Pt3SSe5 (P3m1) by SCAN => density of states within about 0.4 eV of the Fermi level 0.164 states/eV per atom
ordered Si<sub>0.5</sub>Ge<sub>0.4</sub>Sn<sub>0.1</sub> (R3m, No. 160) by r²SCAN+rVV10 => density of states within about 0.4 eV of the Fermi level 0.077 states/eV per atom
Al<sub>5</sub>Co (P2/m, No. 10), under +2% of biaxial strain in the (001) plane ({111} on the underlying cubic axes) by PBE => density of states within about 0.4 eV of the Fermi level 0.427 states/eV per atom
CoPtNi (P4/nmm), Pd substituting for Pt, 25% Pd by PBE => density of states within about 0.4 eV of the Fermi level 1.225 states/eV per atom, spin polarisation near the Fermi level -54.08 %, net spin moment of the cell 10.76 μB, largest spin moment on one atom 1.825 μB
G-phase Al<sub>16</sub>Co<sub>7</sub>Zr<sub>6</sub>, neutral Co-site vacancy (VCo) (site 1 of 2), 29-atom cell by PBEsol => density of states within about 0.4 eV of the Fermi level 0.730 states/eV per atom
In<sub>2</sub>NAs (R3m, No. 160), neutral In-site vacancy (VIn) (3-fold site), under -2% of biaxial strain in the (0001) plane (on the ordered crystal's own axes), 28-atom cell by PBE => density of states within about 0.4 eV of the Fermi level 0.230 states/eV per atom
AlCuCo (F-43m, No. 216) by PBEsol => density of states within about 0.4 eV of the Fermi level 1.084 states/eV per atom, largest spin moment on one atom 0.000 μB
Sn<sub>8</sub>Cu<sub>5</sub>Au<sub>3</sub> (P2/m, No. 10), Sn-site Ga (GaSn) (site 3 of 4), 12.5% Ga by LAK => density of states within about 0.4 eV of the Fermi level 0.314 states/eV per atom
AlAgTe<sub>2</sub> (R-3m, No. 166) by LDA (remark: doubtful) => density of states within about 0.4 eV of the Fermi level 0.353 states/eV per atom
nickeline (NiAs) (P63/mmc), (11-20) surface, 3.6 Å film by PBEsol => density of states within about 0.4 eV of the Fermi level 0.513 states/eV per atom
NiCoSi<sub>4</sub> (R-3m, No. 166), Co-site Pt (PtCo), 1 in 4 by PBEsol => density of states within about 0.4 eV of the Fermi level 0.199 states/eV per atom
jacutingaite (HgPt<sub>2</sub>Se<sub>3</sub>), Pt-site Li (LiPt) (4-fold site), 1 in 12 by LDA => density of states within about 0.4 eV of the Fermi level 0.253 states/eV per atom
SnInMg<sub>2</sub> (Cmmm, No. 65) by PBE+D3(BJ) (remark: doubtful: the k-mesh, or the interpolation on it, may be too coarse) => density of states within about 0.4 eV of the Fermi level 0.378 states/eV per atom
Pt<sub>3</sub>Zr<sub>2</sub>S<sub>3</sub>Se<sub>7</sub> (P3m1, No. 156) by r²SCAN+rVV10 => density of states within about 0.4 eV of the Fermi level 0.112 states/eV per atom
GeSiCSn (P3m1, No. 156) by r²SCAN+rVV10 => density of states within about 0.4 eV of the Fermi level 0.058 states/eV per atom
W<sub>3</sub>NbSe<sub>8</sub> (Pmm2, No. 25), Se-site P (PSe) (site 1 of 4), 6.25% P by r²SCAN+rVV10 => density of states within about 0.4 eV of the Fermi level 0.381 states/eV per atom